Calculations on a silicon–niobium defect pair (Si_Hf–Nb_Hf) in monoclinic hafnia (space group #14) with PBE0 yield a binding energy (positive if they attract) (Nb_Hf(+1) + Si_Hf(+1) → Nb_Hf–Si_Hf(+2)) of 0.15 eV, a binding energy (positive if they attract) (Nb_Hf(+1) + Si_Hf(0) → Nb_Hf–Si_Hf(+1)) of 0.38 eV, a binding energy (positive if they attract) (Nb_Hf(0) + Si_Hf(0) → Nb_Hf–Si_Hf(0)) of 0.06 eV, a binding energy (positive if they attract) (Nb_Hf(-1) + Si_Hf(0) → Nb_Hf–Si_Hf(-1)) of 0.17 eV and a binding energy (positive if they attract) (Nb_Hf(-1) + Si_Hf(-1) → Nb_Hf–Si_Hf(-2)) of 0.01 eV.